First-principles data

[r2SCAN] yavapaiite-type BaHfP₂O₈: atomic volume = 14.9 Å³ per atom
[PBEsol] Pd₂AgB (R3m, no. 160): frequency of the lowest Γ-point optical mode (negative values denote imaginary frequencies) = 75.61 cm^-1, phonon-limited basal-plane resistivity at room temperature = 9.364 μΩ·cm, c-axis resistivity due to electron-phonon scattering at room temperature = 6.025 μΩ·cm, electron-phonon mass enhancement parameter λ = 0.228, electron mean free path at room temperature = 17.07 nm
[r2SCAN] Cu₂SiS₂Te (Imm2, no. 44), at p = 12 GPa: calculated min. direct gap = 1.196 eV
[PBEsol] LaAuSb (P6₃mc, no. 186) (remark: without LO-TO splitting): highest Γ-point phonon frequency = 168 cm^-1
[PBEsol+D3(BJ)] SrMgS2O8 (R-3): heat of formation = -2.29 eV/atom
[r2SCAN] NiPt₂Co (P4/mmm, no. 123): net magnetization = 0.96 Bohr magnetons per atom
[r2SCAN] MoIn2SbO8 (Cmmm) (remark: not the ground state): net magnetization = 0.08 Bohr magnetons per atom
[LDA] Ti₄IrRh₃Sb₄ (P-43m, no. 215): orientationally averaged effective hole mass (harmonic average) = 0.661 m_e